Calculated properties

| compound | symmetry | case | theory | remark | result |
|---|---|---|---|---|---|
| EuPtSn2Si | I4mm, tetragonal | - | DFT (PBEsol) | - | spin polarisation near the Fermi level 56.51 %; shear modulus (Hill average) 31.97 GPa; Young's modulus (Hill average) 85.26 GPa; elastic constant C11 123.5 GPa; elastic constant C12 56.60 GPa; elastic constant C13 70.00 GPa |
| ZnAsS3 | C2/m, monoclinic | +1% biaxial strain in the (001) plane | r2SCAN+D3(BJ) | - | volume 21.0 Å³ per atom |
| YPd2Al3 | P6/mmm | +1.5% biaxial strain in the (10-10) plane | DFT (r2SCAN) | - | density of states within about 0.2 eV of the Fermi level 0.394 states/eV per atom; energy relative to the unstrained cell 6.164 meV/atom; mean in-plane stress, positive in tension 3.664 GPa |
| LaSAt | C2/m | - | SCAN+rVV10 | - | computed band gap 2.53 eV |
| Ba4InGa5Si2 | Imm2 | - | GAM | - | density of states within about 0.4 eV of the Fermi level 0.673 states/eV per atom |
| AgAu3Al4 | I4mm, tetragonal | - | DFT (PBEsol) | doubtful: the cell and its end members may not have kept one structure | energy of mixing from AuAl and AgAl in the P4/nmm structure 6.044 meV/atom |
| SnMo2S5Se | Cm, monoclinic | - | rVV10 | - | volume 21.3 Å³ per atom |
| Sc2In2GaN5 | C2/m | - | hybrid DFT (HSE06) | - | computed smallest direct gap 2.711 eV |
| AgGa4AlTe8 | P-42m | - | DFT (PBEsol) | doubtful: the gap is so narrow that the bands may be inverted | hole mass (harmonic mean over directions) 0.595 m_e |
| LiTlSSe | Cc | - | hybrid DFT (HSE06) | - | computed band gap 1.83 eV |
| SrFe2PAs | I4mm, tetragonal | - | hybrid DFT (HSE06) | - | density of states within about 0.4 eV of the Fermi level 0.301 states/eV per atom |
| TiFeNiAl | F-43m | +1.5% biaxial strain in the (001) plane | PET-OMat-S (machine-learned potential) | - | energy relative to the unstrained cell 2.676 meV/atom; mean in-plane stress, positive in tension 2.533 GPa |
| dipotassium diselenide (KSe) | P6_3/mmc, hexagonal | - | RPA@r2SCAN | - | energy of formation -1.13 eV per atom |
| AlInGa4P4Sb2 | C2, monoclinic | - | optB88-vdW | doubtful: it includes the strain energy of another functional's geometry | energy of mixing from InGa2P2Sb and AlGa2P2Sb in the Imm2 structure -0.064 meV/atom |
| Sn4S7Se | R3m, rhombohedral | - | PET-OMat-S (machine-learned potential) | - | volume 24.7 Å³ per atom |
| SrCAs2 | R-3m, rhombohedral | - | DFT (r2SCAN) | without LO-TO splitting | top optical phonon 1152 cm⁻¹ |
| Ta4N3 | I4/mmm, tetragonal | +1.6% uniaxial strain along [001] | hybrid DFT (HSE06) | - | volume 11.8 Å³ per atom |
| WMo2Ni | I4/mmm, tetragonal | - | PBEsol+DMFT | - | largest lasting moment of a d shell in the paramagnet 0.117 μB; largest instantaneous moment of a d shell 1.767 μB; mass enhancement of the quasiparticles 1.153 |
| Pb2TiSe2S2 | Fmm2 | - | DFT (PBEsol) | - | elastic Debye temperature 164.7 K; hole mass (harmonic mean over directions) 0.672 m_e |
| Rb4Li2BiSb | Amm2, orthorhombic | +3% uniaxial strain along [001], other dimensions held | HSE12 | without LO-TO splitting | top optical phonon 409 cm⁻¹ |
| Sr2AuAs | Fm-3m, cubic | - | DFT (PBEsol) | - | energy of formation -0.95 eV per atom |
| Zr2TiS3Se3 | R3 | - | hybrid DFT (HSE06) | - | computed band gap 0.96 eV |
| TlInZnSiTe4 | I222, orthorhombic | +1.5% uniaxial strain along [100], other dimensions held | hybrid DFT (HSE06) | without LO-TO splitting | top optical phonon 357 cm⁻¹ |
| Zr2MoPd | P4/mmm, tetragonal | - | DFT (r2SCAN) | - | volume 18.5 Å³ per atom |